{"compound": "orthorhombic chromium diarsenide", "space_group": "Pnn2", "system": "H_i^{×} defect, calculated in a cell of 36 atoms", "method": "hybrid DFT (HSE06)", "remark": "doubtful", "net spin magnetization integrated over the cell [μ_B]": 0.491, "max. atomic spin moment ms [μ_B]": 2.892}
{"compound": "cubic elemental tin", "space_group": "Pa-3", "system": "(110) surface, t_film = 6.4 Å", "method": "DFT (PBEsol)", "remark": "doubtful: the cells may differ in a second way, such as a distortion that only some of them made, so their differences needn't come from the stated change", "work function φ [eV]": 4.21, "observed": "Sn (β (white), I41/amd): work function 4.42 eV (photoelectric)"}
{"compound": "monoclinic LuInI6", "space_group": "C2", "system": "ultrathin sheet, 1-layer slab", "method": "rev-vdW-DF2", "remark": "doubtful", "CBM effective mass [m_e]": 0.59}
{"compound": "tetragonal Ni2AuGa", "space_group": "P4/mmm", "system": "Pb_Ga defect, 1 out of 8", "method": "DFT (r2SCAN)", "substitution energy E_sub [eV]": 1.60}
{"compound": "rhombohedral Tl3TaS3Se", "space_group": "R3m", "system": "V_S^{×} defect, 32-atom simulation cell, with respect to the elemental phases", "method": "DFT (PBEsol)", "defect formation energy [eV]": 3.99}
{"compound": "monoclinic AgCrO3F", "space_group": "C2/m", "system": "ultrathin sheet, 2L", "method": "r²SCAN+D3(BJ)", "reciprocal of the direction-averaged inverse hole effective mass [m_e]": 2.292}
{"compound": "cubic TaGe", "space_group": "P2_13", "system": "(001) surface, t_film = 7.6 Å", "method": "HSE12", "remark": "doubtful: it includes the strain energy of another functional's geometry", "γ_surf [J/m2]": 2.18}
{"compound": "W4Mo3", "space_group": "R3m", "method": "DFT (PBEsol)", "density of states within about 0.2 eV of the Fermi energy [states/eV per atom]": 0.511, "shear modulus (VRH average) [GPa]": 146.3, "VRH Young's modulus [GPa]": 378.6, "elastic stiffness constant C11 [GPa]": 493.4, "elastic stiffness constant C12 [GPa]": 202.9, "elastic stiffness constant C13 [GPa]": 218.2}
{"compound": "Mo10Si5P", "space_group": "C2", "system": "neutral Si vacancy (next to 8 Mo and 2 P), 32-atom cell", "method": "DFT (LDA)", "density of states within about 0.4 eV of the Fermi energy [states/eV per atom]": 0.697}
{"compound": "tetragonal HfPdCu", "space_group": "I4mm", "system": "(110) surface, t_film = 9.5 Å", "method": "DFT (PBEsol)", "γ_surf [J/m2]": 1.76}
{"compound": "LiSrP", "space_group": "P-6m2", "system": "La substituting for Sr, 1 in 8", "method": "DFT (r2SCAN)", "a-axis length [angstrom]": 4.274, "unit-cell parameter c [angstrom]": 4.238, "⟨d⟩ from the doped site to its 12 NNs [angstrom]": 3.227, "lattice volume change on a per-atom basis [%]": -0.702}
{"compound": "monoclinic Sb6S2Te7", "space_group": "C2/m", "system": "(110) surface, t_film = 8.2 Å", "method": "DFT (PBEsol)", "remark": "doubtful: the gap is so narrow that the bands may be crossed or inverted", "theoretical lowest direct band-gap energy E_dir [eV]": 0.193}
{"compound": "tetragonal La4CoTe2", "space_group": "I4/mmm", "method": "DFT (PBEsol)", "elastic stiffness constant C33 [GPa]": 117.4, "elastic stiffness constant C44 [GPa]": 14.65, "ν (Hill average)": 0.315, "isotropic aggregate VP [km s⁻¹]": 3.615, "shear sound speed (polycrystalline) [km s⁻¹]": 1.880, "elastic Debye temperature θD [K]": 202.9}
{"compound": "BaLa2Co", "space_group": "P-3m1", "system": "(10-10) surface, 10.5 Å film", "method": "DFT (PBEsol)", "γ_surf [J/m2]": 0.64}
{"compound": "tetragonal YCu2Ga2", "space_group": "I4/mmm", "method": "hybrid DFT (HSE06)", "density of states within about 0.4 eV of the Fermi energy [states/eV per atom]": 0.388}
{"compound": "trigonal Ga4NP3", "space_group": "P3m1", "system": "(11-20) surface, t_film = 5.5 Å", "method": "DFT (PBEsol)", "γ_surf [J/m2]": 0.68}
{"compound": "V5S4", "space_group": "I4/m", "system": "Ag substituting for V (12-fold site), 1 in 15", "method": "rev-vdW-DF2", "remark": "doubtful: it includes the strain energy of another functional's geometry", "substitution energy E_sub [eV]": 3.20}
{"compound": "tetragonal ScAsTe", "space_group": "P4/nmm", "system": "(100) surface, t_film = 3.9 Å", "method": "DFT (PBEsol)", "γ_surf [J/m2]": 0.60}
{"compound": "orthorhombic nickel monogermanide", "space_group": "Pnma", "system": "(010) surface, t_film = 3.4 Å", "method": "DFT (LDA)", "density of states within about 0.4 eV of the Fermi energy [states/eV per atom]": 0.713}
{"compound": "orthorhombic TiV2WN2", "space_group": "Imm2", "system": "(010) surface, t_film = 6.3 Å", "method": "DFT (PBEsol)", "density of states within about 0.2 eV of the Fermi energy [states/eV per atom]": 0.823}
{"compound": "rhombohedral NaLa2TaO6", "space_group": "R3", "system": "V_La^{×} defect (site 2 of 2), calculated in a cell of 30 atoms", "method": "DFT (r2SCAN)", "max. atomic spin moment ms [μ_B]": 0.354}
{"compound": "tetragonal Fe2HfF8", "space_group": "I-42m", "system": "(110) surface, t_film = 7.0 Å", "method": "DFT (r2SCAN)", "magnetic moment [μB per atom]": 0.73}
{"compound": "CrCo3", "space_group": "P63/mmc", "method": "DFT (LDA)", "theoretical VBM–CBM gap [eV]": 0.00}
{"compound": "Sc2NiAl", "system": "(110) slab, ca. 9 Å thick, outermost aluminum exchanged for indium", "method": "DFT (LDA)", "work function φ [eV]": 3.57}